Calculated properties

Within DFT-r2SCAN, a neutral vacant Ni site in Ni-Pd compound Ni₂Pd₅ [#139] is found to have a change of the net moment by a vacancy of -0.55 μB. Within r²SCAN+rVV10, a neutral vacant Cd site in HgCd₄ZnTe₂Se₄ [#5] is found to have a change of the net moment by a vacancy of 0.00 μB. Within r²SCAN+rVV10, a neutral Y vacancy in CaY2Se4 [I-42d] is found to have a change of the net moment by a vacancy of 0.00 μB. A neutral vacant Ni site in W-Ni-Pt compound WNiPt [#44] was studied in DFT-r2SCAN, where its change of the net moment by a vacancy equals 0.00 μB. A neutral vacant N site in CaTiN₂ (calcium titanium nitride) [#122] was studied in DFT-r2SCAN, where its change of the net moment by a vacancy equals 1 μB. A neutral vacant C site in β-niobium hemicarbide [#162] was studied in DFT-r2SCAN, where its change of the net moment by a vacancy equals 0.00 μB. Within r²SCAN+rVV10, a neutral vacant Te site in Ca₁₀Sb₂Te₇ [#119] is found to have a change of the net moment by a vacancy of 0.00 μB. A neutral vacant Te site in Ba₄GeTe₂ [#55] was studied in r²SCAN+rVV10, where its change of the net moment by a vacancy equals 0.01 μB. A neutral vacant Ag site in Li₄Ag₅CuCd₄In₁₀S₂₄ [#1] was studied in r²SCAN+rVV10, where its change of the net moment by a vacancy equals 0.00 μB. Within r²SCAN+rVV10, a neutral vacant Hg site in Hg₉Cd₉Zn₂Te₄S₁₆ [#81] is found to have a change of the net moment by a vacancy of 0.00 μB. A neutral Sb vacancy in LiSbTe2 [P-3m1] was studied in r²SCAN+rVV10, where its change of the net moment by a vacancy equals 0.00 μB. A neutral vacant Pt site in Sc-Pt compound ScPt₇ [#225] was studied in DFT-PBEsol, where its change of the net moment by a vacancy equals 0.00 μB. Within DFT-r2SCAN, a neutral vacant Ba site in BaIrGe₃ (barium iridium germanide) [#107] is found to have a change of the net moment by a vacancy of 0.00 μB. A neutral vacant Se site in Ba₃Si₄Se [#62] was studied in DFT-r2SCAN, where its change of the net moment by a vacancy equals 0.00 μB. A neutral vacant O site in Lu₂MoO₆ (lutetium molybdenum oxide) [#15] was studied in DFT-r2SCAN, where its change of the net moment by a vacancy equals 2 μB. A neutral vacant Zn site in Ni-Pd-Zn compound NiPd₁₁Zn₄ [#111] was studied in DFT-r2SCAN, where its change of the net moment by a vacancy equals 0.23 μB. A neutral vacant Te site in Ba₄Sb₂Te [#122] was studied in r²SCAN+rVV10, where its change of the net moment by a vacancy equals 0.00 μB. A neutral Cu vacancy in Hf3Pt2CuInSn2 [Imm2] was studied in DFT-r2SCAN, where its change of the net moment by a vacancy equals 0.00 μB. A neutral Se vacancy in Sc2AlSiSe4 [P-3m1] was studied in DFT-HSE06, where its change of the net moment by a vacancy equals 0.00 μB. Within DFT-r2SCAN, a neutral O vacancy in Ag3MgAlSiO6 [P-6c2] is found to have a change of the net moment by a vacancy of 0.00 μB. Within r²SCAN+rVV10, a neutral vacant Ba site in Ba₅BeB₂N₆ [#123] (remark: unsure) is found to have a change of the net moment by a vacancy of 0.00 μB. A neutral vacant O site in Ba₃SrTi₄O₁₂ (barium strontium titanium oxide) [#107] was studied in DFT-r2SCAN, where its change of the net moment by a vacancy equals 0.00 μB. A neutral vacant O site in K₈HfNb₇O₂₄ (potassium hafnium niobium oxide) [#160] was studied in DFT-r2SCAN, where its change of the net moment by a vacancy equals 0.00 μB. A neutral vacant Ag site in Ag₃VSe₄ (silver vanadium selenide) [#215] was studied in r²SCAN+rVV10, where its change of the net moment by a vacancy equals 0.00 μB.